The reaction SiHCl3(g) → SiCl3* + H* (dissociative adsorption) at the two atoms of one dimer (bare Ge and bare Ge) on clean Si(001)-(2×1) surface (slab model with a 2.36 nm² lateral cell) was studied in RPBE//r2SCAN+rVV10 (remark: not checked against measurements), where its reactant adsorption energy (negative if bound) equals 0.20 eV and its overall reaction energy, from the separated reactants to the product equals -0.85 eV.